Formula  System  Method  Remark  s-orbital spin population in the atom's PAW sphere [electrons]  p-orbital spin population in the atom's PAW sphere [electrons]
low-density non-crystalline InGaZnO4 (mass density 5.24 g/cm³)  O atom (neighbours Ga at 1.89 Å (which has 4 O), Zn at 1.89 Å (2 O), Zn at 1.97 Å (4 O); 3.33 Å from the defect) at an O vacancy (charge +1; the missing O was bonded to 2 In and 1 Zn; nearest metals Zn at 1.9 Å, In at 2.3 Å, In at 2.5 Å, Ga at 3.1 Å and Ga at 3.8 Å)  HSE06 on r2SCAN geometries  a learned potential made the glass; this form is never the stable one in HSE06  0.006  0.038